Calculated properties

We ran r²SCAN+rVV10 on Ba$_2$SrB$_2$S$_6$ in C2/m and found that its bulk over shear modulus is 2.61, its longitudinal sound speed is 4.30 km/s, its transverse sound speed is 2.17 km/s, its mean sound speed is 2.43 km/s, its Debye temperature is 248 K and its minimum lattice thermal conductivity is 0.56 W/(m K).
When Tutton's salt Cs$_2$Mg(SO$_4$)$_2$·6H$_2$O is calculated with DFT (r2SCAN), the bulk over shear modulus is 2.83, the longitudinal sound speed is 3.79 km/s, the transverse sound speed is 1.86 km/s, the mean sound speed is 2.09 km/s, the Debye temperature is 274 K and the minimum lattice thermal conductivity is 0.81 W/(m K).
We ran r²SCAN+rVV10 on Tl$_9$GdTe$_6$ in I4/m and found that its bulk over shear modulus is 1.91, its longitudinal sound speed is 2.42 km/s, its transverse sound speed is 1.34 km/s, its mean sound speed is 1.50 km/s, its Debye temperature is 140 K and its minimum lattice thermal conductivity is 0.28 W/(m K).
We ran DFT (r2SCAN) on NiCd in Fd-3m (remark: metallic, and in good metals electrons carry most of the heat) and found that its bulk over shear modulus is 2.52, its longitudinal sound speed is 4.18 km/s, its transverse sound speed is 2.13 km/s, its mean sound speed is 2.38 km/s, its Debye temperature is 286 K and its minimum lattice thermal conductivity is 0.76 W/(m K).
We ran DFT (r2SCAN) on YbHCl in P4/nmm and found that its bulk over shear modulus is 1.56, its longitudinal sound speed is 3.57 km/s, its transverse sound speed is 2.10 km/s, its mean sound speed is 2.33 km/s, its Debye temperature is 274 K and its minimum lattice thermal conductivity is 0.68 W/(m K).
We ran DFT (r2SCAN) on ZrNiGa in P-62m (remark: metallic, and in good metals electrons carry most of the heat) and found that its bulk over shear modulus is 1.83, its longitudinal sound speed is 5.83 km/s, its transverse sound speed is 3.27 km/s, its mean sound speed is 3.64 km/s, its Debye temperature is 435 K and its minimum lattice thermal conductivity is 1.1 W/(m K).
When C$_{10}$H$_{10}$CoN$_4$O$_4$ in P2$_1$/c is calculated with r²SCAN+rVV10, the bulk over shear modulus is 2.41, the longitudinal sound speed is 5.13 km/s, the transverse sound speed is 2.65 km/s, the mean sound speed is 2.97 km/s, the Debye temperature is 434 K and the minimum lattice thermal conductivity is 1.4 W/(m K).
We ran r²SCAN+rVV10 on LaAgBiSb in P4/nmm (remark: metallic, and in good metals electrons carry most of the heat) and found that its bulk over shear modulus is 1.87, its longitudinal sound speed is 3.57 km/s, its transverse sound speed is 2.00 km/s, its mean sound speed is 2.22 km/s, its Debye temperature is 220 K and its minimum lattice thermal conductivity is 0.46 W/(m K).